DFT results

Compound	Space group	System	Theory	Remark	Result
polar orthorhombic (Pca21) Hf0.5Zr0.5O2 with La on 12.5% of the cation sites and compensating vacancies on 3.12% of the O sites	-	fully relaxed, one Hf14Zr14La4O62 special quasirandom structure (SQS), single-domain, x_1 along the long axis and x_3 along P, with P referenced to fluorite	r²SCAN	not checked against measurements	elastic constant C11 289 GPa; elastic constant C22 344 GPa; elastic constant C33 360 GPa; elastic constant C23 132 GPa; elastic constant C13 116 GPa; elastic constant C12 113 GPa
gaseous GaOI	-	name: iodooxogallium	ωB97M-V//ωB97X-D3(BJ)	not checked against measurements	vertical ionization energy 9.75 eV; adiabatic ionization energy 9.52 eV; adiabatic electron affinity 1.95 eV
the reaction Ti(CH3CH(CH2)CH3)F3* + H* → TiF3* + CH3CH(CH3)CH3* on Al-terminated Al3Ti(110)	-	-	harmonic transition-state theory on rev-vdW-DF2	this method missed its lab check on barriers	log10 of the forward rate constant in s⁻¹ (200 °C, per site at unit coverages) 5.3; log10 of the forward rate constant in s⁻¹ (300 °C, per site at unit coverages) 6.7; log10 of the forward rate constant in s⁻¹ (400 °C, per site at unit coverages) 7.8; log10 of the backward rate constant in s⁻¹ (300 °C, per site at unit coverages) 6.0
pair of C11b MoSi2(110) leads with 2.8 × 10¹⁴ atoms cm⁻² of O between them	-	bottom-to-top order, close-packed directions parallel	RPBE	the same calculation in r2SCAN missed its lab check; an idealized interface	work of separation (at the weakest cut) 2.30 J/m²
the gas-phase dissociative ionization e⁻ + Rh(thd)(CO)2 → Rh(CO)2⁺ + thd + 2 e⁻	-	thd: 2,2,6,6-tetramethyl-3,5-heptanedionato	PBE0-D3(BJ)//ωB97X-D3(BJ)	not checked against measurements; a ground state's spin is unsure	thermochemical threshold energy at 0 K 12.02 eV
WO3	P2_1/c	Ge(W)	HSE06	a charge may not be stable; a further charge may be stable	lowest stable charge -2 e
electron-attachment-induced fragmentation of vapor-phase WCl2(NH2) into WCl(NH2)⁻ and neutral Cl	-	-	r²SCAN-D4//ωB97X-D3(BJ)	not checked against measurements	thermochemical threshold energy at 0 K 3.75 eV
t-HfO2 (100) slab in vacuum (P42/nmc, 8 cation layers)	-	indices w.r.t. 3.6×3.6×5.2 Å cell, O swapped for 2 F on both sides, 3× per side per 37 Å²	r²SCAN+rVV10	not checked against measurements; it may have no barrier to the lower form; only metastable	mean bond length in cation layer 1 (counted from the face with the higher vacuum level) 2.051 Å; mean bond length in cation layer 2 (counted from the face with the higher vacuum level) 2.139 Å; mean bond length in cation layer 3 (counted from the face with the higher vacuum level) 2.136 Å; mean bond length in cation layer 4 (counted from the face with the higher vacuum level) 2.147 Å; mean bond length in cation layer 5 (counted from the face with the higher vacuum level) 2.148 Å; mean bond length in cation layer 6 (counted from the face with the higher vacuum level) 2.158 Å
Heusler LiNi2Sn	-	r2SCAN-optimized geometry	r²SCAN + SOC	the lattice has imaginary phonons at 295 K in one or more functionals	product ρλ of resistivity and mean free path (constant mean free path) 7.37 ×10⁻¹⁶ Ω m²
gas-phase dissociative ionization e⁻ + Hf(SiH3)(OMe)3 → Hf(OMe)3⁺ + SiH3 + 2 e⁻	-	-	PBE0-D3(BJ)//ωB97X-D3(BJ)	not checked against measurements	thermochemical threshold energy at 0 K 8.82 eV
hydroxylated monoclinic ZrO2(-111), with 4.5 bridging OH per nm²	-	reaction Hf(NMe2)4 → Hf(NMe2)3* + NMe2* (Hf(NMe2)4 = tetrakis(dimethylamido)hafnium), 1.33 nm² cell, gas at 10 Pa	transition-state theory on rev-vdW-DF2//r²SCAN+rVV10	this method missed its lab check on sticking probabilities; includes a rearrangement of the surface; with estimated vibrations	log10 of the rate constant of the reaction from the adsorbed state in s⁻¹ (250 °C) 2.0
bare (110) face of molybdenum	-	reaction C2H5S* → C2H5* + S* at a full inhibitor layer of ethanethiol (bound by EtSH → C2H5S* + ½ H2; 5.9 per nm²), 1.54 nm² surface unit cell	r²SCAN+rVV10	this method missed its lab check on layers' densities and losses; the products may lie far above their lowest places	reaction energy (to the adsorbed products) 0.12 eV
Si-I	-	(H(i) + H(i)) complex, lowest formation energy configuration for each q	HSE06	-	lowest principal value of the elastic dipole (positive if it expands the crystal) (charge 0) 2.7 eV; middle principal value of the elastic dipole (positive if it expands the crystal) (charge 0) 3.1 eV; highest principal value of the elastic dipole (positive if it expands the crystal) (charge 0) 3.1 eV
a-InGaZnO4 at a low density of 5.53 g/cm³	-	O atom (bonded to 2 In and 2 Zn; 3.33 Å from the defect) at an O vacancy (charge 0; the missing O was bonded to 3 In and 1 Ga; nearest metals In at 1.7 Å, Ga at 1.8 Å, In at 2.4 Å, In at 2.6 Å and Zn at 3.3 Å)	r²SCAN	such values missed their lab check; a learned potential made the glass	quadrupole coupling C_Q of ¹⁷O -2.80 MHz; field-gradient asymmetry η 0.86
Ir(CH3CH(CH2)CH3)(CO)3 adsorbate on the (Al,Ir)-terminated IrAl(110) slab	-	-	rev-vdW-DF2	-	longest C-O bond length within the adsorbate 1.18 Å
SiCl2I adsorbed on Si-terminated C49-TiSi2(021) (axes a < c < b)	-	-	rev-vdW-DF2	the surface itself rearranges; a bond is so stretched that an adsorbate may be little more than its pieces; some starts fell apart, so it may be short-lived	net Bader charge on the adsorbate -0.79 e; work function change on adsorption (one adsorbate per 1.36 nm²) 0.05 eV; highest harmonic wavenumber of the adsorbate 484 cm-1